First-principles data

## reaction of the F⁻ anion with SiF<sub>3</sub>–OSiH<sub>3</sub> (model compound for SiO<sub>2</sub>) that cleaves the Si–O linkage in water, 2 further explicit waters, etchant at 1 mol/L, associative path
DLPNO-CCSD(T)/CBS//B3LYP-D4 plus ωB97M-V/SMD solvation results
remark: this method missed its lab check
Gibbs free energy of the product complex relative to the separated reactants at 25 °C: -33.7 kJ mol⁻¹